When the transition state of the gas-phase ligand exchange Ni(dmap)2 + AlH3 → NiH(dmap) + AlH2(dmap) (singlet path; dmap: 1-dimethylamino-2-propoxide) is calculated with ωB97X-D3(BJ) (remark: spin-contaminated), the Ni-O distance (breaking bond) is 1.99 Å, the Ni-O Mayer bond order (breaking bond) is 0.72, the Al-H distance (breaking bond) is 1.69 Å, the Al-H Mayer bond order (breaking bond) is 0.63, the Ni-H distance (forming bond) is 1.76 Å and the Ni-H Mayer bond order (forming bond) is 0.37. We ran CCSD(T)//ωB97X-D3(BJ) on the gas-phase protolysis Ta(NH2)2F3 + NH3 → Ta(NH2)3F2 + HF (remark: the same calculation in ωB97M-V missed its lab check on activation energies; the saddle lies below the separated products; its basis overbinds saddles with such heavy atoms, so the barrier is probably too low) and found that its activation enthalpy at 298 K (from separated reactants, singlet path) is 57.0 kJ/mol.